crystal & space group & method & result \\
\hline
Hf3MoAl8 & R3m, No. 160 & r2SCAN & states at the Fermi level 0.38 per eV per atom \\
C7H4Cl5FOTi & P21/c, No. 14 & r2SCAN+rVV10 & mean Bader charge (Ti) 2.12 e; mean Bader charge (H) 0.12 e; mean Bader charge (C) 0.24 e; mean Bader charge (O) -1.23 e; mean Bader charge (Cl) -0.46 e; mean Bader charge (F) -0.68 e \\
Y2Ga2Ge & C2/m, No. 12 & r2SCAN & electrons per atom (filled shells, Y 4d) 2.1; band centre from the Fermi level (filled shells, Y 4d) -2.03 eV; electrons per atom (filled shells, Ga 4s) 1.1; band centre from the Fermi level (filled shells, Ga 4s) -6.82 eV; electrons per atom (filled shells, Ga 4p) 2.3; band centre from the Fermi level (filled shells, Ga 4p) -2.82 eV \\
SrCa4Te5 & I4/mmm, No. 139 & r2SCAN+rVV10 & formation energy -1.94 eV/atom \\
C12H15ClN2OS & P-1, No. 2 & r2SCAN+rVV10 & elastic constant (C24) -1.0 GPa; elastic constant (C25) -0.7 GPa; elastic constant (C26) 0.7 GPa; elastic constant (C34) 4.6 GPa; elastic constant (C35) -1.0 GPa; elastic constant (C36) -3.7 GPa \\
Ta2Nb8Rh & C2/m & r2SCAN & width of hyperbolic range 0.00 eV; mean interband ε2 from 800 to 2500 nm 59 \\
LaIrGeO & P4/nmm, No. 129 & HSE06 & calculated band gap with spin-orbit coupling 0.00 eV \\
alluaudite-type AgCo3(HPO4)2(PO4) & - & r2SCAN+U & formation energy -1.88 eV/atom \\
Sc3Zr3FeTe2 & P-62m, No. 189 & r2SCAN & largest spin moment within a sphere 2.28 μB \\
Zr4Ag3 & I4/mmm, No. 139 & r2SCAN & permittivity at 633 nm (ε1) 1.3; permittivity at 633 nm (ε2) 24 \\
Ba3Al2Sn4 & C2/m, No. 12 & r2SCAN & plasma frequency 0.72 eV; rms Fermi velocity 3.21 ×10⁵ m/s; resistivity times mean free path 330 ×10⁻¹⁶ Ω m²; lowest plasma frequency 0.67 eV; highest plasma frequency 0.75 eV; resistivity times mean free path along best axis 313 ×10⁻¹⁶ Ω m² \\
BaMnO2I & Cmcm, No. 63 & r2SCAN+U+rVV10 shifted to the HSE06 gap & refractive index at 589 nm (along a) 2.02; refractive index at 589 nm (along b) 1.93; refractive index at 589 nm (along c) 2.08 \\
Sc3Co & Cmcm & r2SCAN & resistivity times mean free path along worst axis 47.9 ×10⁻¹⁶ Ω m²; spin polarisation of current 57 % \\
Ba4SrTe5 & R-3m & r2SCAN+rVV10 & shear modulus 19.3 GPa; Young's modulus 48.5 GPa; Poisson ratio 0.26; density 5.05 g/cm³; hydrostatic bulk modulus 33.1 GPa; universal anisotropy index 1.5 \\
Ni7ZnP2 & I4/mmm, No. 139 & r2SCAN & colour CIELAB (L*) 81; colour CIELAB (a*) 0.00; colour CIELAB (b*) 4; colour CIELAB (C*) 4 \\
Pd5Cu & Cmmm, No. 65 & r2SCAN & volume 14.4 Å³/atom \\
NaPb2BiCl8 & P2/m, No. 10 & HSE06 & calculated band gap 3.84 eV \\
YZn2Al & Cmcm, No. 63 & r2SCAN & shear modulus 36.7 GPa; Young's modulus 95.0 GPa; Poisson ratio 0.29; density 5.31 g/cm³; hydrostatic bulk modulus 75.9 GPa; universal anisotropy index 0.92 \\
C12H28N12O2 & P-1, No. 2 & r2SCAN+rVV10 & electrons per atom (filled shells, N 2p) 3.2; band centre from the valence band top (filled shells, N 2p) -4.09 eV \\
NaAgInBr6 & P312, No. 149 & r2SCAN+rVV10 & site moments (Ag) 0.30 μB; site moments (Br) 0.09 μB \\
LaY2Ni9 & R-3m, No. 166 & r2SCAN & states at the Fermi level 0.81 per eV per atom \\
Fr3MoCl6 & P-31c & r2SCAN+U+rVV10 & energy above hull 63 meV/atom; density 3.95 g/cm³; formation energy with spin-orbit coupling -1.855 eV/atom \\
CaSb2O4 & P42/mbc & r2SCAN & gap slope with pressure 14.9 meV/GPa; calculated gap slope with log volume -0.60 eV; calculated least direct gap slope with log volume -0.60 eV; hydrostatic bulk modulus 39.9 GPa \\
RbMnF4 & P21/c & r2SCAN+U & mean Bader charge (Rb) 0.93 e; mean Bader charge (Mn) 2.04 e; mean Bader charge (F) -0.74 e \\
Li3Y3SnS8 & R-3m, No. 166 & r2SCAN & electrons per atom (filled shells, Y 4d) 1.7; electrons per atom (filled shells, Sn 5s) 1.1; band centre from the valence band top (filled shells, Sn 5s) -7.36 eV; electrons per atom (filled shells, Sn 5p) 2.0; electrons per atom (filled shells, S 3p) 4.9; band centre from the valence band top (filled shells, S 3p) -1.68 eV \\
YRu2Zn2B & P4/mmm, No. 123 & r2SCAN & plasma frequency 3.59 eV; rms Fermi velocity 4.16 ×10⁵ m/s; resistivity times mean free path 17.6 ×10⁻¹⁶ Ω m²; lowest plasma frequency 3.32 eV; highest plasma frequency 4.06 eV; resistivity times mean free path along best axis 15.3 ×10⁻¹⁶ Ω m² \\
K2Cu(CO3)(PO4) & P-1, No. 2 & r2SCAN & formation energy -1.80 eV/atom \\
Ca5Cr3O12Cl & P63, No. 173 & r2SCAN+U & electrons per atom (filled shells, Cr 3d) 3.9; band centre from the valence band top (filled shells, Cr 3d) -5.01 eV; electrons per atom (filled shells, Cl 3p) 5.8; band centre from the valence band top (filled shells, Cl 3p) -3.33 eV; electrons per atom (filled shells, O 2p) 5.0; band centre from the valence band top (filled shells, O 2p) -3.99 eV \\
K3Os2P3 & P21/m, No. 11 & r2SCAN & wavelength (dip in reflectance) 520 nm; reflectance (dip in reflectance) 25 % \\
C12H16CoN6O2S2 & P-1 & r2SCAN+rVV10 & energy above hull 208 meV/atom; cohesive energy 4.66 eV/atom; density 1.64 g/cm³ \\
CuAu6Ga & I4/mmm, No. 139 & r2SCAN & resistivity times mean free path along worst axis 14.0 ×10⁻¹⁶ Ω m² \\
LiPb2BrCl4 & C2/m, No. 12 & r2SCAN shifted to the HSE06 gap + spin-orbit coupling & refractive index at 589 nm (at 24° from c) 2.18; refractive index at 589 nm (along b) 2.41; refractive index at 589 nm (at 47° from a) 2.43 \\